Simulation summary

Task: estimate the DFT (PBEsol) result for the Ba-Ag-Sn compound BaAgSn in P-6m2, no. 187.
Answer: bulk modulus K 37 GPa

Q: What does DFT (PBEsol) give for NaLiZnSnSe4 in Pc, no. 7?
A: The calculated band gap is 1.46 eV.

Task: estimate the DFT (PBEsol) result for Cd5S2Se2Te in R3m, no. 160.
Answer: volume 22.1 Å^3/atom

Task: estimate the HSE06 hybrid DFT result for In3GaAl2N6 (indium gallium aluminum nitride) in P3m1, no. 156 (remark: without LO-TO splitting).
Answer: ω_max(Γ) 815 cm⁻¹

Task: estimate the DFT (PBEsol) result for Ga2AlPAs2 in P3m1, no. 156 (under an applied pressure of 2 GPa).
Answer: unit-cell edge length a 3.925 Å, lattice constant c 9.606 Å, mass per unit volume 4.500 g/cm³, nearest-neighbor distance averaged over all atoms 2.387 Å, distance from phosphorus to the closest atom in its first coordination shell 2.348 Å and maximum first-shell P–neighbour separation r_max 2.378 Å

Q: What does DFT (PBEsol) give for YAg2Zn2 in I4/mmm (+2.4% biaxial strain in the (110) plane)?
A: The DOS within ~0.2 eV of EF is 0.540 states/eV per atom, the strain energy per atom is 10.60 meV atom⁻¹ and the average of the two in-plane principal stresses (tension taken as positive) is 3.722 GPa.

Q: What does DFT-LDA give for Cd3ZnSe3Te in Cm (remark: doubtful: it includes the strain energy of another functional's geometry)?
A: The formation energy from the elements is -0.47 eV per atom.

Q: What does HSE06 hybrid DFT give for the Ba-Pt-Al compound BaPt4Al in F-43m, no. 216?
A: The volume is 19.0 Å^3/atom.